{"formula": "rutile germanium dioxide", "case": "Ir_Ge", "xc": "r2SCAN", "remark": "the spin is unsure", "local moment on the Ir atom (charge 0, in its PAW sphere) [μB]": 0.66}